SrZrP2O8 (P-3); BLYP; CBM effective mass: 0.89 m0
RbLaO2 (#166), same cell size and shape as KLaO2; GGA-PBEsol; CBM effective mass: 0.65 m0
bismuth antimonate (#88); AM05; CBM effective mass: 0.70 m0
chalcopyrite zinc silicon nitride; LDA; CBM effective mass: 0.38 m0
In5P3As2 (I-4m2); SOGGA (remark: doubtful: the gap is so narrow that the bands may be inverted); CBM effective mass: 0.02 m0
YLu2F3Br6 (#12); r2SCAN+D3(BJ); CBM effective mass: 0.71 m0
Sr2AuAs (#160); r²SCAN; CBM effective mass: 0.42 m0
NaSbSe3 (#12); HLE17; CBM effective mass: 0.40 m0
BaSrTe2 (R3m); PBEsol+D3(BJ); CBM effective mass: 0.44 m0
BiAsTe2S (#10); r2SCAN+D3(BJ); CBM effective mass: 0.11 m0
SnGe3RuP4 (#1); GGA-PBEsol; CBM effective mass: 0.20 m0
CuAl3As2Se2 (#115); GGA-PBEsol; CBM effective mass: 0.12 m0
Bi2OSe2 (#36); LDA; CBM effective mass: 0.27 m0
CsNa2SbSeS3 (#8); GGA-PBEsol (remark: doubtful); CBM effective mass: 0.90 m0
Ga4BSb5 (#82); AM05; CBM effective mass: 0.03 m0
Na2LiPSe4 (I-4); r²SCAN; CBM effective mass: 0.74 m0
NaCaClBr2 (Cmcm); LDA; CBM effective mass: 0.33 m0
K3RbBeSb2 (#160); LDA+SOC; CBM effective mass: 0.24 m0
MgSc2HfO6 (#148); HSEsol (remark: doubtful); CBM effective mass: 2.61 m0
Na2BeGeSe3S (#1); GGA-PBEsol (remark: doubtful); CBM effective mass: 1.76 m0
Cs2Sr2PBi (#99); r²SCAN; CBM effective mass: 0.22 m0
Ba2SiGeSe6 (#5); r2SCAN+rVV10; CBM effective mass: 0.48 m0
La2TlO4F (#12); mTASK; CBM effective mass: 0.38 m0
Sn3Pb2SeTe4 (#12); HSE06 (remark: doubtful); CBM effective mass: 0.13 m0
CdIn2SnO6 (#148); TM; CBM effective mass: 0.17 m0
BeCd3Te2Se2 (Cmm2); MS2; CBM effective mass: 0.13 m0
InScAl2Sb4 (#82); r²SCAN; CBM effective mass: 0.37 m0
AgHgInSe3 (#8); AK13; CBM effective mass: 0.10 m0
Ga5NAs4 (#82); GGA-PBEsol; CBM effective mass: 0.03 m0
IrRhP2S2 (#4); r2SCAN-L (remark: doubtful); CBM effective mass: 1.56 m0
K2NaLiZn2Te4 (#21); GGA-PBEsol; CBM effective mass: 0.16 m0
SrZn2Cl6 (C2/m); r²SCAN; CBM effective mass: 0.52 m0